r²SCAN+rVV10 predicts that Y2SSeH2 (space group P-3m1) has a formation energy of -1.77 eV/atom.

GGA-PBEsol gives La6RuSn2 (space group P-62m) a formation energy of -0.51 eV/atom.

HSE06 predicts that Sc6Sb2P (space group P-62m) has a formation energy of -0.99 eV/atom.

PET-OMAD-S (machine-learned potential) predicts that MgTi2C (space group P63/mmc) has a formation energy of -0.53 eV/atom.

optB86b-vdW predicts that SrRu2SiP (space group I4mm) (remark: doubtful: it includes the strain energy of another functional's geometry) has a formation energy of -0.79 eV/atom.

WC predicts that Ca2Sb2O2Se3 (space group C2/m) has a formation energy of -1.53 eV/atom.

GGA-PBEsol predicts that Sc3Ir2Zn (space group P4/mmm) has a formation energy of -0.82 eV/atom.

PET-OMAD-S (machine-learned potential) predicts that Ba5Ca (space group Amm2) has a formation energy of 0.01 eV/atom.

rSCAN predicts that Sr6ZrO8 (space group Fm-3m) (remark: doubtful: it includes the strain energy of another functional's geometry) has a formation energy of -3.21 eV/atom.

BLYP predicts that PtSn4 (space group Ccce) (remark: doubtful: it includes the strain energy of another functional's geometry) has a formation energy of -0.06 eV/atom.

TPSS predicts that CsRbSr2Cl6 (space group Cmmm) has a formation energy of -2.35 eV/atom.

r²SCAN gives Ba3SrAu6 (space group Amm2) a formation energy of -0.79 eV/atom.